- gaseous BH2(nPr): PBE0-D3(BJ) B-H distance (centre to ligand) 1.200 Å, B-C distance (centre to ligand) 1.548 Å, intrinsic atomic orbital charge on the central B 0.06 e, Bader charge on the central B 1.93 e
- gaseous BH3(NH3), name: amminetrihydridoboron: ωB97X-D3(BJ) B-H distance (center to ligand) 1.213 Å, B-N distance 1.658 Å, H-B-H angle 114 degrees, H-B-N angle 105 degrees
- gaseous BH2(NEt2)⁺, doublet, cation of: (diethylamino)borane: ωB97X-D3(BJ) B-H distance (center to ligand) 1.190 Å, B-N distance 1.479 Å, H-B-H angle 126 degrees, H-B-N angle 117 degrees
- gaseous BH(OtBu), name: (tert-butoxo)hydridoboron: ωB97X-D3(BJ) B-H distance (center to ligand) 1.206 Å, B-O distance 1.326 Å, H-B-O angle 121 degrees
- gaseous BH3(NCMe)⁻, doublet, anion of: (acetonitrile)trihydridoboron: ωB97X-D3(BJ) B-H distance (center to ligand) 1.232 Å, B-N distance 1.561 Å, smallest H-B-H angle 109 degrees, largest H-B-H angle 110 degrees, smallest H-B-N angle 108 degrees, largest H-B-N angle 110 degrees
- gaseous BH⁻, doublet, anion of: boron monohydride: ωB97X-D3(BJ) (remark: more diffuse functions might bind the anion more) B-H distance 1.258 Å
- entrance-channel complex of the gas-phase WO2Cl2 + BH3 → WH(O)(BH2O)Cl2 addition, singlet state: ωB97X-D3(BJ) B-H distance (bond that the reaction breaks) 1.21 Å, B-H Mayer bond order (bond that the reaction breaks) 0.96, W-H distance (bond that the reaction forms) 3.31 Å, W-H Mayer bond order (bond that the reaction forms) 0.00, B-O distance (bond that the reaction forms) 1.69 Å, B-O Mayer bond order (bond that the reaction forms) 0.45
- the transition state of the gas-phase addition WOCl4 + BH3 → WH(BH2O)Cl4, singlet path, step 2 of 2: ωB97X-D3(BJ) B-H distance (bond that the reaction breaks) 2.35 Å, B-H Mayer bond order (bond that the reaction breaks) 0.04, W-H distance (bond that the reaction forms) 1.71 Å, W-H Mayer bond order (bond that the reaction forms) 0.86, B-O distance (bond that the reaction forms) 1.39 Å, B-O Mayer bond order (bond that the reaction forms) 1.00
- gaseous BH(NH2)2, name: diaminoborane: ωB97X-D3(BJ) B-H distance (center to ligand) 1.200 Å, B-N distance (center to ligand) 1.415 Å, H-B-N angle 119 degrees, N-B-N angle 123 degrees
- gas-phase ligand exchange MoH2Cp2 + BCl3 → MoHCp2Cl + BHCl2: ωB97X-D3(BJ) B-H distance (new bond in the second product) 1.19 Å, B-H Mayer bond order (new bond in the second product) 0.98, Hirshfeld charge on the B in the second product 0.16 e